Computed values

- NaLi3GeO4 [I41/a]: r2SCAN mean phonon frequency (Na) 159 cm-1, mean phonon frequency (Li) 434 cm-1, mean phonon frequency (Ge) 298 cm-1, mean phonon frequency (O) 429 cm-1
- r-boron nitride [#160]: r²SCAN+rVV10 and r²SCAN (remark: signs depend on the cell's orientation) piezoelectric strain coefficient (d15) 1.6 pC/N, piezoelectric strain coefficient (d22) -0.5 pC/N, piezoelectric strain coefficient (d31) 0.0 pC/N, piezoelectric strain coefficient (d33) -3.3 pC/N